## Sn3GeO8 in Cmmm, +2% [010] uniaxial strain, lateral dimensions fixed
HSE06@PBE results
calculated direct band gap: 2.507 eV

## GeSi4 in C2/m
DFT (PBEsol) results
bulk modulus B0: 89 GPa

## MnBi2Te4, sheet, +2% biaxial strain in its plane
DFT (PBE) results
maximum local spin moment: 4.240 Bohr magnetons
strain energy per atom: 5.036 meV per atom
mean in-plane 2D stress (positive = tensile): 1.721 N/m

## AlGaB2N4 in P3m1, at 8 gigapascals
DFT (PBEsol) results
calculated energy gap: 0.00 eV

## TiYO2S in P4/mmm
DFT (PBE) results
density: 4.552 g/cc
mean nearest-neighbour distance: 2.201 Å
length of lattice vector a: 3.889 Å
c: 4.845 Å
avg. NN distance at the Y site (12 neighbors): 2.987 Å

## SiSn in P6_3mc, -1% [1-100] uniaxial strain
DFT (PBEsol) results
strain energy per atom: 0.884 meV per atom
uniaxial stress (tension positive): -1.049 GPa

## VWNb2O8 in Cmm2, under biaxial strain of -1.5% in the (001) plane
DFT-LDA results
DOS within ~0.4 eV of EF: 0.437 states/eV per atom
spin polarization near EF: 17.63 %
maximum local spin moment: 1.591 Bohr magnetons

## BeAu2 in I4/mmm
DFT (PBEsol) results
volume: 14.0 A^3/atom

## MgZn3S2Se2 in P3m1, at 4 GPa
PBE+D3(BJ) results
effective mass of electrons: 0.17 m0

## ZnSc2Si in P4/mmm, at 3 gigapascals
DFT (PBEsol) results
DOS within ~0.2 eV of EF: 0.649 states/eV per atom
Fermi-surface average of vF: 2.943 10⁵ m/s

## MoB4 in Immm, under biaxial strain of +2% in the (001) plane
DFT (PBEsol) results
DOS within ~0.2 eV of EF: 0.094 states/eV per atom
strain energy per atom: 13.04 meV per atom
average in-plane stress (tensile positive): 12.02 GPa

## Zr5HfN6 in P-6m2
PET-OMat-S (machine-learned potential) results
arithmetic mean of the Voigt and Reuss shear moduli: 141.0 GPa
VRH Young's modulus: 352.0 GPa
C11: 445.0 GPa
C12: 139.1 GPa
C13: 113.1 GPa
C33: 476.8 GPa